Calculated properties

Compound & Space group & System & Method & Result \\
\hline
Li$_2$MgF$_4$ (lithium magnesium fluoride) & C2/m, No. 12 & - & rev-vdW-DF2 & calculated band gap 7.09 eV \\
AcBiBr (actinium bismuth bromide) & Cmcm, No. 63 & - & r2SCAN+rVV10 & average volume per atom 35.9 Å³/atom \\
intermetallic MoBeGa$_2$ & I4/mmm, No. 139 & - & r2SCAN & heat of formation -0.18 eV/atom \\
NiSi$_2$P$_3$ & Cm, No. 8 & ISPIN = 1 & r2SCAN & average volume per atom 17.1 Å³/atom \\
CsCl-type CaTl & - & - & r2SCAN+rVV10 & plasma frequency maximized over polarization directions 6.85 eV; plasma frequency spread Δω$_p$ (max − min) 0.00 eV \\
Ba3Lu2MoO9 & P-3m1 & - & r2SCAN & ρ 7.42 g/cc; E$_{hull}$ (compound itself excluded from the hull) -21 meV atom⁻¹; energy of cohesion 6.27 eV/atom \\
Cs$_2$AgRhF$_6$ (cesium silver rhodium fluoride) & Fm-3m, No. 225 & - & HSE06 & calculated band gap 3.75 eV \\
MgRh2O4 & Pnma & no spin & r2SCAN & ρ 6.53 g/cc; energy of cohesion 4.84 eV/atom \\
AlOI & Pmmn & - & DD-r2SCANH with spin-orbit coupling & lowest direct band-to-band transition energy minus band gap in DD-r2SCANH 0.00 eV \\
NaAl$_5$Ge (sodium aluminum germanide) & Amm2, No. 38 & - & r2SCAN+rVV10 & heat of formation 0.00 eV/atom \\
Ba2TeO4 & Fmm2 & - & r2SCAN & smallest principal value of the conduction-band effective mass tensor 0.38 m_0; m*$_e$ along the heaviest axis 0.72 m_0; DOS effective mass of electrons m$_{de}$ 0.55 m_0; CB to CB+1 separation ΔE at the CBM k-point 1.22 eV; minimum energy separation to the next conduction band for states near the CBM 1.11 eV; hole effective mass in the lightest direction 2.18 m_0 \\
BaIr$_2$BP & P4/nmm, No. 129 & - & r2SCAN & magnetic moment per atom 0.00 μ_B/atom \\
intermetallic NiPt$_2$Zn$_3$Sn$_3$ & I-4m2, No. 119 & - & r2SCAN & magnetic moment per atom 0.00 μ_B/atom \\
GeIBr & Pmmn & - & r2SCAN+D4 & closest approach in energy of the top valence band to the next lower band around the VBM 0.00 eV; hole effective mass in the lightest direction 0.17 m_0; m$_h$* along the heaviest direction 1.39 m_0; energy separation between the highest and second-highest valence bands at the VBM k-point 0.17 eV; mean valence-band hole mass parallel to the layers 0.28 m_0 \\
NaLiMoO$_4$ (sodium lithium molybdenum oxide) & Imma, No. 74 & - & PBEsol, of the electrons alone, at long wavelengths & refractive index (RI) 1.781; optical birefringence 0.041 \\
LiTaN$_2$ (lithium tantalum nitride) & P6$_3$/mmc, No. 194 & - & r2SCAN+rVV10 & heat of formation -1.24 eV/atom \\